an independent-particle absorption spectrum (r²SCAN, shifted to HSE06's gap) gives orthorhombic CaSn2O5 (space group Pbam, No. 55) a calculated offset of the absorption edge above E_g of 0.26 eV, a birefringence value (Δn) at λ = 589 nm of 0.070 and a refractive index at 589 nm of 1.90. r²SCAN+rVV10 predicts that a hexagonal Ti2Sn(10-12) slab (space group P63/mmc, No. 194) has a work function of 4.09 eV.